## ZnZrF$_{6}$ in R-3, rhombohedral
r2SCAN results
ε$_{s}$: 6.7